| Compound | Symmetry | System | observed | Theory | Remark | Result |
|---|---|---|---|---|---|---|
| Al₄CoCu₅ | C2/m | - | - | WC | - | DOS near EF (about ±0.4 eV) 0.504 states/eV per atom; DOS spin polarization near EF -32.20 %; highest spin magnetic moment among all atomic sites 0.975 Bohr magnetons |
| Co₂Fe₂Mn₃ | R3̄m | - | - | DFT (PBEsol) | - | compression modulus 308 GPa |
| SnGeSe2 | - | sheet | - | r2SCAN meta-GGA | - | E_vac − E_VBM 4.33 eV |
| ordered Mg₀.₅Hg₀.₅Se | P2₁/m | neutral native Hg interstitial (Hgᵢ), simulation box of 32 atoms | - | GW (G₀W₀@r2SCAN) | - | calculated largest energy gap near the Fermi level 0.830 eV; calculated E_LUMO − E_HOMO 0.830 eV |
| Nb₄Sn₃ | I4/mmm | neutral vacant Nb site (Va_Nb) (10-fold site), simulation box of 35 atoms | - | r2SCAN meta-GGA | - | mean outward NN displacement Δr around the defect 0.002 Å; maximum change in position of a host atom 0.166 Å |
| Au₂Bi₂Ge | P1̄ | (010) surface plane, slab thickness = 12.0 Å | - | HSE12s | doubtful: it includes the strain energy of another functional's geometry | surface energy σ 0.50 J m-2 |
| Al₂GaP₃ | P3m1 | substitutional Ge on the Ga site (Ge_Ga) (site 2 of 2), 1 of 8 replaced | - | PET-OMat-S (machine-learned potential) | - | substitution energy 1.08 eV |
| C14 Nb₂Ni₃Si | - | (101̄0) surface plane, slab thickness = 4.2 Å | - | vdW-DF3-opt2 | doubtful: it includes the strain energy of another functional's geometry | surface energy σ 2.66 J m-2 |
| Sc2RhZn | Fm-3m | (110) surface, 11.5 Å film | - | DFT (PBEsol) | doubtful | DOS near EF (about ±0.2 eV) 0.698 states/eV per atom |
| HoIS | Pmmn | two-dimensional structure, 1-layer | - | DFT-LDA | - | total magnetic moment per atom 1.33 μ_B/atom |
| 1T-hafnium(IV) telluride | P3̄m1 | - | - | HISS | - | DOS near EF (about ±0.4 eV) 0.079 states/eV per atom |
| TaNbPt6 | Pmm2 | - | - | N12 | doubtful: it includes the strain energy of another functional's geometry | mixing energy relative to TaPt₃ and NbPt₃ in the Pmmn structure -0.149 meV/atom |
| AlAs₂Ga₃P₂ | Cmm2 | neutral Al on the As site (Al_As), simulation box of 32 atoms | - | mBEEF | doubtful: the moment doesn't fit the electron count, so bands are partly filled on this k-mesh | net spin magnetisation per cell 1.232 Bohr magnetons; highest spin magnetic moment among all atomic sites 0.099 Bohr magnetons |
| rhombohedral tetraaluminium tricarbide | - | substitutional Rh on the Al site (Rh_Al) (4-fold site), 1 of 28 replaced | undoped Al4C3 (R-3m): band gap 3.0 eV (approximate value) | MGGAC | - | calculated largest energy gap near the Fermi level 0.964 eV; calculated E_LUMO − E_HOMO 0.964 eV |
| Al₄As₄GaP | Cm | (010) surface plane, slab thickness = 4.0 Å | - | HSE06 hybrid DFT | - | surface energy σ 0.65 J m-2 |
| Rh3Ni | Pmmm | neutral Rh-on-Ni antisite, 32-atom cell, Rh-rich | - | DFT-LDA | doubtful: it includes the strain energy of another functional's geometry | E_f 0.01 eV |
| Ga₃MgY₄ | P4/mmm | neutral Y on the Ga site (Y_Ga) (site 1 of 3), simulation box of 32 atoms | - | r2SCAN meta-GGA | - | mean outward NN displacement Δr around the defect 0.156 Å; maximum change in position of a host atom 0.260 Å |
| Ga4Al4N7As | Cm | neutral O interstitial, 32-atom cell, from the pure elements | - | r2SCAN meta-GGA | - | E_f -0.84 eV |
| MgGa2Te4 | R-3m | sheet, 2 layers | - | r2SCAN+rVV10 | - | calculated bandgap 0.38 eV |
| 1T-zirconium(IV) telluride | - | substitutional Pb on the Zr site (Pb_Zr), x_Pb = 25% | - | revTPSS | - | DOS near EF (about ±0.4 eV) 0.527 states/eV per atom |
| Cs2TlVSe4 | I-42m | Pb substituting for Tl, 1 in 4 | - | r2SCAN+rVV10 | - | net spin magnetisation per cell 1 Bohr magnetons; highest spin magnetic moment among all atomic sites 0.700 Bohr magnetons |
| Ag3Ga2AlSeS5 | P1 | - | - | r2SCAN meta-GGA | - | calculated bandgap 1.72 eV |
| B₄Ta₃ | Immm | substitutional O on the B site (O_B) (9-fold site), 1 of 20 replaced | - | HSE06 hybrid DFT | - | DOS near EF (about ±0.4 eV) 0.219 states/eV per atom |
| CoSiZr₂ | Pmc2₁ | neutral vacant Zr site (Va_Zr) (next to 4 Co and 3 Si), simulation box of 32 atoms | - | HSE06 hybrid DFT | - | DOS near EF (about ±0.4 eV) 0.582 states/eV per atom |
| Al₂AuZr₂ | P4/mbm | (100) surface plane, slab thickness = 13.1 Å | - | PET-OMat-S (machine-learned potential) | - | surface energy σ 1.71 J m-2 |
| SrZn₃ | Pmmn | - | - | DFT (PBEsol) | - | lowest ω_opt(Γ) (< 0 if imaginary) 77.91 cm-1 |
| ordered Sn₀.₀₆₂₅Si₀.₄₃₇₅Ge₀.₅ | Amm2 | - | - | RS-DDH | - | calculated largest energy gap near the Fermi level 0.836 eV; calculated E_LUMO − E_HOMO 0.836 eV |
| Co₄Ge₆Hf | I4̄2m | (100) surface plane, slab thickness = 9.2 Å | - | HSE06 hybrid DFT | - | DOS near EF (about ±0.2 eV) 0.282 states/eV per atom |
| SSnTe | C2 | neutral vacant S site (Va_S) (site 2 of 2), simulation box of 24 atoms | - | r2SCAN meta-GGA | - | mean outward NN displacement Δr around the defect 0.113 Å; maximum change in position of a host atom 1.264 Å |
| Mg5Zn3O8 | R-3m | Cu substituting for Mg (site 2 of 3), 20% Cu | - | DFT (PBEsol) | - | net spin magnetisation per cell 1 Bohr magnetons; highest spin magnetic moment among all atomic sites 0.589 Bohr magnetons |
| F₄NbOTl | C2 | - | - | HSE06 hybrid DFT | doubtful: it includes the strain energy of another functional's geometry | formation energy -2.85 eV per atom |
| CuMgRhSn | F4̄3m | (110) surface plane, slab thickness = 8.9 Å | - | r2SCAN meta-GGA | - | avg. NN distance rNN 2.654 Å; slab thickness between the outermost nuclei 7.255 Å; minimum nearest-neighbour distance 2.600 Å |